Computed values

Within r²SCAN+rVV10, Mg$_{4}$Pt$_{3}$AuGa$_{2}$ intermetallic (C2, monoclinic) (remark: doubtful: it includes the strain energy of another functional's geometry) is found to have an energy of mixing ΔE$_{mix}$ (reference states: Mg$_{2}$Pt$_{2}$Ga and Mg$_{2}$Au$_{2}$Ga, both in space group Immm) of -5.493 meV per atom.
Mg$_{2}$PtAuGa intermetallic (C2/c, monoclinic) was studied in r2SCAN (remark: doubtful), where its energy of mixing ΔE$_{mix}$ (reference states: Mg$_{2}$Pt$_{2}$Ga and Mg$_{2}$Au$_{2}$Ga, both in space group Immm) equals -7.638 meV per atom.